DFT results

1. substrate-free HfO2 film 8 cation layers thick, cut parallel to the (100) plane of the tetragonal P42/nmc crystal, indexed on a 3.6 × 3.6 × 5.2 Å cell, with 3 × (O added as a peroxide) on each face per 37 Å² cell: r2SCAN+rVV10 (remark: not checked against measurements; it may have no barrier to the lower form; only metastable) mean bond length of peroxide O bound to 3 cations (at the face with the lower vacuum level) 2.15 Å, mean Bader charge of peroxide O bound to 3 cations (at the face with the lower vacuum level) -0.79 e